Calculated properties

compound, case, functional, remark, smallest eigenvalue of the on-site force-constant matrix of Be [eV/Å²], middle eigenvalue of the on-site force-constant matrix of Be [eV/Å²], Be self-force constant along the stiffest principal axis [eV/Å²]
4H-SiC, "beryllium substitutional on carbon (Be(C)), 4H polytype, quasi-cubic (k) C site, charge +4, Be relaxed off the site, like an interstitial beside a vacancy", HSE06, "from a small supercell, whose images affect the defect strongly", 9.0, 13.3, 13.5